According to HISS + transition-state theory with r²SCAN prefactors, interstitial H in amorphous In-Ga-Zn oxide (In:Ga:Zn = 10:1:1) (177-atom sample no. 2) (remark: a learned potential made the glass; the activation energy is too high, to judge by measurements) has an activation energy for defect diffusion (charge +1, 100–400 °C) of 1.63 eV and a log10 of the diffusion pre-exponential factor D_0 in cm²/s, charge state +1, 100 to 400 °C of -0.7.
At the PBEsol level, the band of the symmetric Mo-O stretch of O bonded to In and Mo (one mode per cell) at the reacting site after the step MoO2Cl2 → MoO2Cl* + Cl* on clean InP(110) (simulation cell of 1.5 nm²) (remark: the product may have lower forms) shows a harmonic vibrational frequency of 895 cm-1.
At the r²SCAN+rVV10//rev-vdW-DF2 level, Pt(111) with adsorbed (CH3)2NNH2 (remark: the same calculation in rev-vdW-DF2 missed its lab check on binding energies) shows a harmonic Gibbs free energy of adsorption at 10 Pa and 200 °C of -0.67 eV, a harmonic Gibbs free energy of adsorption at 10 Pa and 300 °C of -0.41 eV and a harmonic Gibbs free energy of adsorption at 10 Pa and 400 °C of -0.15 eV.
According to r2SCAN, an O atom (bonded to 3 In at 2.06 to 2.16 Å) in amorphous oxide with a metal composition of In:Ga:Zn = 3:1:1 (defect-free, melt-quenched sample 6) (remark: such values missed their lab check; a learned potential made the glass; the sign means little, as η is near 1) has a ¹⁷O quadrupole coupling constant (C_Q) of 4.10 MHz and an asymmetry parameter η of the electric field gradient tensor of 0.94.
At the transition-state theory on rev-vdW-DF2//r²SCAN+rVV10 level, the ligand transfer O* + BF3 → O-BF2* + F*, which hands F to a top Ga atom (originally bonded to 3 O) on clean β-Ga2O3(010) (cell area 1.37 nm²) (remark: not checked against measurements; the surface is metastable, as it has a lower form) shows a log10 of the rate constant (s⁻¹) from the adsorbed state at 150 °C of 11.1, a log10 of the rate constant (s⁻¹) from the adsorbed state at 250 °C of 11.5 and a log10 of the rate constant (s⁻¹) from the adsorbed state at 350 °C of 11.8.
According to DD-r²SCAN, the Ni_B defect in cubic BAs in F-43m (lowest-energy structure taken separately for each charge) (remark: not checked against measurements) has a defect relaxation volume for q = 0 of 10.4 Å3, a dE_f/dε for biaxial strain in the (001) plane, tension positive, q = 0 of -145 meV/% and a formation energy change per unit tensile strain under [110] uniaxial stress, defect charge 0 of -71 meV/%.
At the RPBE//rev-vdW-DF2 level, the reaction SiC(CH3)(NCH3)2* → Me-amd* + Si* on Ni/Si-terminated NiSi(010) (axes b < a < c) (Me-amd: N,N'-dimethylacetamidinate) (remark: the surface itself rearranges; a pose that displaces a surface atom is lower) shows a transition-state energy relative to the adsorbed reactant of 0.23 eV.
According to r²SCAN on HSE06 geometries, the (Cu_Zn + S_O) complex in wurtzite ZnO (charge 0, spin 1/2, about Cs symmetry, nucleus: Cu with 3 O at 1.91 to 2.12 Å and 1 S at 2.22 Å, part of the defect and with the most spin) (remark: not checked against measurements) has a ⁶³Cu quadrupole coupling constant C_Q of 96.3 MHz.
According to r2SCAN, a Zn atom (bonded to 4 O; 3.95 Å from the defect) at an O vacancy holding one H (charge -1; as H on metal; the missing O was bonded to 1 In, 1 Ga and 1 Zn; nearest metals Ga at 1.5 Å, Zn at 1.9 Å, In at 2.0 Å, Zn at 3.4 Å and Zn at 3.7 Å) in amorphous In-Ga-Zn oxide (In:Ga:Zn = 2:1:2) (remark: not checked against measurements; a learned potential made the glass; it may ionize in a larger cell; metals trap two of the electrons, and in HSE06 such forms are almost never as stable as charge +1; without the cell's charged background, about 0.2 eV higher per unit of positive charge; with the core hole its sign may differ) has an initial-state zinc 1s core-electron binding energy minus its mean value in the film without defects of 0.08 eV and a ΔE_B(Zn 1s, initial state) with respect to the same site in the defect-free cell of 0.07 eV.
At the r²SCAN+rVV10//rev-vdW-DF2 level, CH3 on Al-terminated γ-TiAl(110) with 7.3 I nm⁻² preadsorbed (A = 1.37 nm²) (remark: the same calculation in rev-vdW-DF2 missed its lab check on clean surfaces; the surface itself rearranges; the layer rearranges into a lower form than its reference; the layer has a lower arrangement that the search missed; the search may have missed a lower arrangement of the layer; may include a further rebuilding of the surface; the slab's lower magnetic state isn't used) shows a surface binding energy of the adsorbate, E_b (negative if bound) of -1.27 eV.
At the r²SCAN+rVV10 level, the reaction Cl(g) → Cl(surface) on initially unpassivated rhodium (100) surface with chlorine adsorbed to an areal density of 0.9 atoms/nm² (cell area 1.15 nm²) (remark: this method missed its lab check; its electronic state is in doubt) shows a mean ΔE_rxn from zero up to this coverage of -4.06 eV.
According to r²SCAN-D4/SMD//B3LYP-D4, the cleavage of the Ge–Ge bond in GeH2(GeH3)-GeH3 (Ge cluster model) by F⁻ in aqueous solution (no further explicit solvent waters, etchant at 1 M, direct pathway, no adduct) (remark: this method missed its lab check; no saddle was found, so a constrained structure stands in for it; with so few waters the separated reactants lie too high, so the etchant seems too reactive) has a Gibbs energy of the transition state relative to the separated reactants (Ge-F forms and Ge-Ge breaks, 25 °C) of 57.2 kJ/mol.
At the r2SCAN level, Si,Sn-codoped polar orthorhombic ZrO2 (Pca2₁) with 3.12% Si and 3.12% Sn on the cation sites (zero external stress, single Zr30SiSnO64 SQS cell, lowest-lying free (unconstrained) switching path found, 32-f.u. cell) (remark: not checked against measurements; the path passes a structure below both polar states) shows a ferroelectric switching energy barrier of 1.5 meV per formula unit.
At the rev-vdW-DF2 level, the band of the Si-O stretch of OH bonded to Si and Zr (one mode per cell) at the reacting site before the step Zr-O-H* + Hf(NMe2)4 → Zr-O-Hf(NMe2)3* + HNMe2 (earlier: ZrCl4 binds at O-H and loses Cl as HCl, then H2O replaces the grafted group's Cl with OH, releasing HCl (three times)) on OH-terminated α-cristobalite SiO2(101) with 4.9 single Si-OH groups per nm² (simulation cell of 1.6 nm²) (remark: such values missed their lab check in r2SCAN+rVV10) shows a harmonic vibrational frequency of 834 cm-1.
According to ωB97M-V/SMD//B3LYP-D4, the third transition state in the aqueous cleavage of the Hf-O bond of Hf(OSiH3)2(OH)-OSiH3 (a cluster model of a silicate of Hf) by HF2⁻ (3 further explicit waters, etchant at 1 mol/L, a path on which the metal first binds the new group; at this point: H transfer) has a Wiberg bond order between the central Hf and the leaving O of 0.41, an IAO atomic charge at the Hf centre of 1.73 e and a leaving O atom charge (IAO) of -0.93 e.
According to PBEsol ΔSCF on r²SCAN geometries, N on C's site next to O on C's site in 4H-SiC in P63mc (4H polytype, charge -1, on the C site with 4 Si at 1.89 Å and the C site with 4 Si at 1.88 to 1.90 Å, atom: N with 3 Si at 1.74 to 1.79 Å, part of the defect) (remark: such values missed their lab check) has a N 1s XPS chemical shift vs. N on the C site (q = +1) of -2.35 eV.
At the PBEsol level, Mg substituting for Al at the Σ5 (310)[001] symmetric tilt grain boundary in L1_2-Al3Sc (one solute per 1.06 nm² of boundary area) (remark: not checked against measurements) shows a Rice-Wang change in work of separation per solute atom, solute left in its as-cleaved position (negative if embrittling) of 0.05 eV.
According to HSE06, the B_S defect in Zn4SeS3 in P-43m (atomically ordered alloy) (remark: this charge state isn't settled) has a shortest B–S separation, defect charge +5 of 1.82 Å, a B off-site displacement, q = +5 of 2.84 Å, a shortest B–S separation, defect charge +3 of 1.84 Å, a B off-site displacement, q = +3 of 2.37 Å, a shortest B–Zn separation, defect charge 0 of 2.16 Å and a B off-site displacement, q = 0 of 0.09 Å.
According to RPBE//r²SCAN+rVV10, the ligand transfer F* + GeCl4 → Cl* + GeFCl3, which hands Cl to a top Zn atom (originally bonded to 5 F) on (110) ZnF2 (cell area 1.65 nm²) (remark: r2SCAN+rVV10 missed its lab check on barriers; a more strongly bound state lies off this path) has a maximum energy climb along the path through desorption, from any state to a later one of 0.92 eV.
At the LC-ωPBE-D3(BJ)/SMD//B3LYP-D4 level, the cleavage of the Ga–O bond by H2O2 (O–O bond retained) in water for the GaCl2(H2O)-OGa(OH)2(H2O) cluster model of Ga2O3 (pathway with the entering group first bound to the metal, at 1 M etchant with 3 more explicit waters) (remark: this method missed its lab check; the change with temperature is unreliable; the metal has fewer neighbors than in many solids, so may react far more easily than its film; the metal may hold too few waters; ωB97M-V's barriers on metals are below measured ones; forms with a further bridge, which can be much lower, were left out) shows a log10 of the Eyring rate constant per bond (s⁻¹) at 80 °C and 1 M etchant of 4.8.
At the LDA level, polar orthorhombic (Pca21) HfO2 with S on 6.25% of the anion sites (stress-free, Hf32O60S4 cell) (remark: not checked against measurements) shows a calculated band gap (counting any defect levels) of 2.60 eV.
At the r²SCAN+rVV10 level, an unsupported (101) nanosheet comprising 8 cationic layers of orthorhombic Pca21-Hf0.5Zr0.5O2 (c polar axis, Hf and Zr ordered in alternate planes, +3% biaxial in-plane strain, 1 pairs of OH⁻ (positive face) and H⁺ (negative face) per 39 Å² cell) (remark: not checked against measurements; includes the effect of the field from its faces' net charge; the bare film is only metastable) shows a H2O adsorption energy per pair of charges placed on the faces, relative to the clean slab (negative if exothermic) of -2.630 eV.
At the r²SCAN on HSE06 geometries level, Mg on Zn's site next to W on In's site in InGaZnO4 in P2/m (Ga and Zn ordered in rows, charge +1, spin 1, on the In site with 6 O at a mean 2.19 Å, about C1 symmetry, nucleus: In with 6 O at 2.14 to 2.23 Å, 3.34 Å from the atom with the most spin) (remark: sensitive to the k-mesh) shows a ¹¹⁵In nuclear quadrupole coupling constant of 146 MHz and a local spin population from Voronoi analysis of 0.021 electrons.
At the r2SCAN level, Mn at the coincidence interface of Rh(111) with TiN(001) (substituting on the most open Rh site, one solute atom per 1.00 nm², matched at 16:11 surface cells, rotated by 4.3°, TiN strained by 2.4% and -0.8%) (remark: not checked against measurements; an idealized interface, with no sites tried inside the TiN) shows an impurity segregation energy with respect to the substitutional position in bulk Rh (negative = attractive) of -0.09 eV.